DFT results

compound & symmetry & theory & result \\
\hline
CoMn$_2$S$_4$ & Fd-3m, #227 & DFT-r2SCAN & average Bader volume of Co 12.5 Å3; average Bader volume of Mn 9.8 Å3; average Bader volume of S 22.3 Å3 \\
Ag$_4$Cl$_6$F & C2, #5 & r2SCAN+rVV10 & average Bader volume of Ag 19.1 Å3; average Bader volume of Cl 27.2 Å3; average Bader volume of F 14.3 Å3 \\